formula	case	functional	remark	result
an O vacancy with added F near the interface of amorphous La2O3 on amorphous SiO2	2.4 Å into the amorphous La2O3 from interface 1	r²SCAN	one site in one model; a lower electronic state wasn't relaxed; includes a wider rearrangement of the stack; not checked against measurements	dissociation energy for release of a free F atom, EF = E_CBM of a-La2O3 7.13 eV
interfacial As dangling bond backed by two Ga and one Al, with F added, in Al2O3 on As-terminated GaAs(001)	GaAs side of interface 2 with Al2O3 (lower GaAs(001) face, As-terminated), distance 1.0 Å	HSE06	one site in one model; the site was built around H, so may be tight; a lower structure may be missing; the passivant also bonds to other atoms; not checked against measurements	binding energy relative to an isolated F atom (positive if bound) with the Fermi level at the valence band maximum of GaAs 2.83 eV
C_Si–F complex near the interface between SiO2 and the polar faces of 4H-SiC	3.2 Å from the SiO2/4H-SiC(0001) Si-face interface (interface 1), on the 4H-SiC side	r²SCAN	one site in one model; includes a wider rearrangement of the stack; not checked against measurements	binding energy of F relative to the gas-phase atom (Fermi energy at the valence-band maximum of 4H-SiC, positive if favourable) 2.62 eV
an O vacancy with added F near the interface of amorphous HfO2 on amorphous Al2O3	5.5 Å into the amorphous HfO2 from interface 1	HISS	one site in one model; includes a wider rearrangement of the stack; not checked against measurements	binding energy Eb referenced to an isolated F atom, positive for a bound state, with the defect charge unchanged at +1 7.26 eV; dissociation energy for release of a free F atom, EF = E_CBM of a-HfO2 5.73 eV
C_O + F near the interface of amorphous SiO2 on amorphous InGaZnO4	4.0 Å into the a-InGaZnO4 from interface 1	HISS	one site in one model; includes a wider rearrangement of the stack; an unsure charge correction; not checked against measurements	binding energy Eb referenced to an isolated F atom, positive for a bound state, with the defect charge unchanged at +5 6.96 eV; energy gain on capture of a free F atom (positive if bound), Fermi level at the a-InGaZnO4 valence band maximum 1.35 eV; E_bind of F (isolated-atom reference, positive = stable against loss of the atom), EF at mid-gap of amorphous InGaZnO4 3.12 eV; dissociation energy for release of a free F atom, EF = E_CBM of a-InGaZnO4 4.16 eV
nitrogen vacancy with an added fluorine atom near the interface of SiO2 deposited on the polar faces of GaN	5.9 Å from the SiO2/N-face GaN(000-1) interface (interface 2), on the GaN side	r²SCAN	one site in one model; not checked against measurements	binding energy Eb referenced to an isolated F atom, positive for a bound state, with the defect charge unchanged at +2 6.45 eV; binding energy Eb referenced to an isolated F atom, positive for a bound state, with the defect charge unchanged at +1 4.02 eV; binding energy Eb referenced to an isolated F atom, positive for a bound state, with the defect charge unchanged at 0 4.51 eV; binding energy relative to an isolated F atom (positive if bound) with the Fermi level at the valence band maximum of GaN 6.34 eV; F binding energy Eb (free-atom reference, positive if bound, EF at GaN midgap) 5.16 eV; Eb vs. free F atom (EF = Ec of GaN, > 0 if bound) 4.50 eV
Se vacancy with added F near the interface of amorphous Al2O3 on monolayer WSe2	1.6 Å from interface 1 in monolayer WSe2	HSE06+D3(BJ)	one site in one model; includes a wider rearrangement of the stack; not checked against measurements	binding energy Eb referenced to an isolated F atom, positive for a bound state, with the defect charge unchanged at 0 4.15 eV; binding energy Eb referenced to an isolated F atom, positive for a bound state, with the defect charge unchanged at -1 5.61 eV; binding energy Eb referenced to an isolated F atom, positive for a bound state, with the defect charge unchanged at -2 6.03 eV; E_bind (free F atom reference, >0 = bound), EF = E_VBM of single-layer WSe2 4.95 eV; Eb relative to an isolated F atom (positive if bound), EF at midgap of monolayer WSe2 5.25 eV
regular Si-Si bond near the Si4O5N2/Si(001) interface with an F atom added	0.1 Å into the a-Si4O5N2 from interface 2	HSE06	one site in one model; a lower state of another sort isn't counted; its depth differs with its charge; not checked against measurements	binding energy Eb referenced to an isolated F atom, positive for a bound state, with the defect charge unchanged at 0 3.65 eV; binding energy Eb with respect to a free F atom (EF at Si mid-gap, Eb > 0 if bound) 3.65 eV
an O vacancy with added F near the interface of amorphous HfO2 on amorphous InGaZnO4	2.0 Å into the amorphous InGaZnO4 from interface 2	HSE06	one site in one model; a nearby site is lower; a lower state of another sort isn't counted; a lower structure may be missing; not checked against measurements	energy gain on capture of a free F atom (positive if bound), Fermi level at the a-InGaZnO4 valence band maximum 1.97 eV; E_bind of F (isolated-atom reference, positive = stable against loss of the atom), EF at mid-gap of amorphous InGaZnO4 3.28 eV; dissociation energy for release of a free F atom, EF = E_CBM of a-InGaZnO4 4.59 eV
N_O + F near the interface of amorphous HfO2 on amorphous In2O3	0.6 Å into the a-In2O3 from interface 1	r²SCAN	one site in one model; includes a wider rearrangement of the stack; the defect moves or rebonds away from this site; an unsure charge correction; its depth differs with its charge; not checked against measurements	binding energy Eb referenced to an isolated F atom, positive for a bound state, with the defect charge unchanged at +4 4.79 eV; binding energy Eb referenced to an isolated F atom, positive for a bound state, with the defect charge unchanged at +3 4.58 eV
O vacancy with added F near the interface of orthorhombic Hf0.5Zr0.5O2(100) on amorphous Al2O3	0.0 Å into the a-Al2O3 from interface 1	HISS	one site in one model; not checked against measurements	binding energy Eb referenced to an isolated F atom, positive for a bound state, with the defect charge unchanged at +1 6.82 eV; binding energy Eb referenced to an isolated F atom, positive for a bound state, with the defect charge unchanged at 0 6.01 eV; binding energy Eb referenced to an isolated F atom, positive for a bound state, with the defect charge unchanged at -1 6.04 eV; binding energy (positive if bound) relative to a free F atom (Fermi level at the CBM of orthorhombic Hf0.5Zr0.5O2) 6.04 eV
nitrogen dangling bond with two Si neighbours and one Ga neighbour plus an added F atom, near the interface of Si3N4 grown on the polar faces of GaN	amorphous Si3N4 on GaN(0001) (Ga face), interface no. 1, 1.4 Å from the interface into the Si3N4	r²SCAN	one site in one model; the site was built around H, so may be tight; a lower structure may be missing; not checked against measurements	F binding energy Eb (free-atom reference, positive if bound, EF at GaN midgap) 1.28 eV; Eb vs. free F atom (EF = Ec of GaN, > 0 if bound) 0.09 eV